First-principles data

According to DFT-HSE06, a Li_Mg-N_O pair in rock-salt magnesium monoxide (charge +3, spin 1/2, about Cs symmetry, nucleus: Mg with 6 O at 2.03 to 2.42 Å, 3.23 Å from the atom with the most spin, mean of 2 alike) (remark: the isotropic part lacks core polarization) has a ²⁵Mg principal hyperfine coupling constant of smallest magnitude of -0.09 MHz, a magnesium-25 hyperfine interaction along the principal axis of second-strongest coupling of -0.10 MHz and a magnesium-25 hyperfine interaction along the principal axis of strongest coupling of -0.59 MHz.